At the HISS level, Br6CsMnY(11-20) (P312) (7.0 Å film) shows a theoretical band gap of 5.49 eV.
At the DFT-PBEsol level, BaSe3Ta (P6_3/mmc) shows a density of states within about 0.2 eV of the Fermi level of 0.352 states/eV per atom.